Calculated properties

Formula  Space group  Case  Theory  Remark  Result
hcp Ge  P63/mmc  -  PW91  -  density of states within about 0.2 eV of the Fermi level 0.417 states/eV per atom; mean Fermi velocity 14.70 10⁵ m/s
FeSi-type PtGa(110) slab  -  6.9-Å-thick slab  PBEsol  -  density of states within about 0.2 eV of the Fermi level 0.313 states/eV per atom
NaTl  Fd-3m  (001) surface, 11.2 Å film  PBEsol  doubtful  density of states within about 0.2 eV of the Fermi level 0.432 states/eV per atom
Ti2Pd3(001) slab  Cmcm  4.6-Å-thick slab  PBE  -  density of states within about 0.2 eV of the Fermi level 0.938 states/eV per atom
3R-NbS2  -  two-dimensional crystal, 3 monolayers  PBE+D3(BJ)  -  density of states within about 0.2 eV of the Fermi level 0.848 states/eV per atom
orthorhombic NiGe  Pnma  -  rSCAN  -  density of states within about 0.2 eV of the Fermi level 0.271 states/eV per atom
MoReS2Te2(110) slab  Imm2  5.0-Å-thick slab  PBEsol  -  density of states within about 0.2 eV of the Fermi level 0.461 states/eV per atom
MnCo(11-20) slab  P-6m2  6.1-Å-thick slab  PBE  doubtful  density of states within about 0.2 eV of the Fermi level 1.991 states/eV per atom